- zinc and tungsten co-doped GaN, rocksalt phase, at 6.25% and 2.08% of the cation sites, respectively, stress-free, one quasi-random Ga44Zn3WN48 cell: LDA (remark: the same calculation in r2SCAN+rVV10 missed its lab check) energy difference from the wurtzite phase, E − E_wurtzite 806.5 meV per formula unit
- lithium and vanadium co-doped zinc blende AlN, 12.5 at.% Li and 12.5 at.% V on the cation sublattice, stress-free, one quasi-random Al36Li6V6N48 cell: HSE06 on r2SCAN+rVV10 geometries (remark: not checked against measurements; a structure wasn't relaxed in its final electronic state; a structure has almost no gap, so the k-mesh may be too coarse; sensitive to the k-mesh or electronic state) energy difference from the wurtzite phase, E − E_wurtzite -3.5 meV per formula unit
- strontium and zirconium co-doped AlN, rocksalt phase, at 4.17% and 4.17% of the cation sites, respectively, stress-free, one quasi-random Al44Sr2Zr2N48 cell: LDA (remark: the same calculation in r2SCAN+rVV10 missed its lab check) energy difference from the wurtzite phase, E − E_wurtzite 254.5 meV per formula unit
- ZB ZnO containing 16.7% calcium (cation basis), stress-free, one quasi-random Zn40Ca8O48 cell: r2SCAN+rVV10 (remark: not checked against measurements) energy difference from the wurtzite phase, E − E_wurtzite 33.3 meV per formula unit
- magnesium and hafnium co-doped zinc blende AlN, 12.5 at.% Mg and 12.5 at.% Hf on the cation sublattice, stress-free, one quasi-random Al36Mg6Hf6N48 cell: r2SCAN (remark: not checked against measurements) energy difference from the wurtzite phase, E − E_wurtzite 37.3 meV per formula unit
- AlN, layered hexagonal, buckling suppressed by constraint, cation-site dopants Ga (4.17%) and Lu (4.17%), stress-free, one quasi-random Al44Ga2Lu2N48 cell: r2SCAN (remark: not checked against measurements) energy difference from the wurtzite phase, E − E_wurtzite 237.2 meV per formula unit
- indium and yttrium co-doped zinc blende AlN, 16.7 at.% In and 16.7 at.% Y on the cation sublattice, stress-free, one quasi-random Al32In8Y8N48 cell: LDA (remark: not checked against measurements) energy difference from the wurtzite phase, E − E_wurtzite 44.9 meV per formula unit
- beryllium and titanium co-doped GaN, rocksalt phase, at 4.17% and 4.17% of the cation sites, respectively, stress-free, one quasi-random Ga44Be2Ti2N48 cell: r2SCAN (remark: the same calculation in r2SCAN+rVV10 missed its lab check) energy difference from the wurtzite phase, E − E_wurtzite 875.2 meV per formula unit